Simulation summary

Hf₂Zr₂Te₃S₂Se₃, atomically thin sheet; PET-OMAD-S (machine-learned potential); alloy formation energy referenced to the corresponding Hf₂Zr₂S₅Se₃ and Hf₂Zr₂Te₅Se₃ sheets: -3.517 meV per atom
Hf2Zr2TeS4Se3, sheet; DFT (PBEsol); alloy formation energy referenced to the corresponding Hf₂Zr₂S₅Se₃ and Hf₂Zr₂Te₅Se₃ sheets: -1.143 meV per atom